First-principles data

| crystal | symmetry | case | method | surface energy per unit area [J/m2] |
|---|---|---|---|---|
| Al<sub>2</sub>Fe<sub>4</sub>WTi (1 0 2) surface | I4<sub>1</sub>/amd | non-spin-polarized | r2SCAN meta-GGA | 3.2 |
| Mg3Ni3Al2 | R-3m | (10-11) surface, no spin | r2SCAN meta-GGA | 1.5 |
| InSbSe<sub>3</sub> (0 0 1) surface | P2<sub>1</sub>/m | - | r2SCAN+rVV10 | 0.1 |
| HgPt<sub>8</sub> (0001) surface | P-3m1 | - | r2SCAN meta-GGA | 1.1 |